DFT results

Compound	Space group	Case	Theory	Remark	Result
(010) SnP₄O₁₂ surface	Pbcn	SnP₂O₄-terminated, with 2 O beneath	DFT (r2SCAN)	-	theoretical E_g(surface) 3.95 eV
Ag2HgSnSe4	Pmn21	interstitial H	r²SCAN+rVV10 with HSE06 band edges	-	trap level E_t − E_v (0/1+) 0.43 eV; trap depth E_c − E_t (0/1+) 0.01 eV
BaIn2O4	P21/m	Ni on In's site, site 2e at 0.84 0.25 0.89, in the growth that favours it most	r²SCAN with HSE06 band edges	-	defect formation energy of the +3 charge state for E_F at the valence band edge -0.44 eV; defect formation energy of the +1 charge state for E_F at the valence band edge -0.88 eV; defect formation energy of the 0 charge state for E_F at the valence band edge 0.56 eV; defect formation energy of the -1 charge state for E_F at the valence band edge 2.74 eV
GeNF	Cmc2₁	-	r²SCAN+rVV10	-	exfoliation energy (E_exf) 26.0 meV/Å^2; exfoliation energy 68 meV/atom; exfoliation energy from a more stable stacking 27.9 meV/Å^2; ionization potential (IP) of the isolated layer 8.89 eV; electron affinity of the monolayer 5.06 eV
monoclinic hafnium dioxide	-	interstitial vanadium diffusion, doubly positive, unpaired electrons: 3	RPA+ on HSE06's orbitals	this method missed its lab check	energy barrier to migration along [1 0 1] 2.83 eV
(011̄1) Ba₃Sc₂WO₉ surface	P3̄m1	O-terminated, with Ba₃O beneath, from the bulk band edges	hybrid DFT (HSE06)	-	ionization energy 4.48 eV
(100) Ca₂CuFeO₃S surface	P4/nmm	Ca₂CuFeO₃S-terminated, with Ca₂CuFeO₃S beneath	DFT (r2SCAN)	-	height of occupied surface states above the valence-band maximum (VBM) 0.40 eV; offset of the empty surface band minimum below the bulk CBM 0.18 eV; azimuthally averaged tensile surface stress 0.9 N/m
(100) Ni₃Cu surface	P4/mmm	NiCu-terminated, with 2 Ni beneath and, on the other side, terminated by 2 Ni, with NiCu beneath	DFT (r2SCAN)	-	γ_avg 2.38 J/m^2; azimuthally averaged mean surface stress (tensile > 0) 1.8 N/m
(100) CaAu₅Zn surface	I4̄m2	terminated by 2 Au, with CaAuZn beneath	DFT (r2SCAN)	-	displacement of surface gold atoms away from the middle of the slab -0.18 Å
α-Ga₄GeO₈	C2/m	interstitial hydrogen	r²SCAN with HSE06 band edges	-	trap level E_t − E_v (1-/1+) 3.92 eV; trap depth E_c − E_t (1-/1+) 0.33 eV
Mg₅ZnO₆	C2/m	lithium replacing zinc	DD-RSH-CAM	further charges may be stable	trap level E_t − E_v (1-/0) 1.49 eV; trap depth E_c − E_t (1-/0) 5.95 eV
La₂(SeO₃)₃ (lanthanum(III) selenite)	Pnma	nitrogen replacing oxygen, 8d: 0.07, 0.04, 0.85	hybrid DFT (HSE06)	-	trap level E_t − E_v (2+/3+) 0.49 eV; trap depth E_c − E_t (2+/3+) 4.56 eV; trap level E_t − E_v (1+/2+) 1.19 eV; trap depth E_c − E_t (1+/2+) 3.87 eV; trap level E_t − E_v (1-/1+) 1.94 eV; trap depth E_c − E_t (1-/1+) 3.11 eV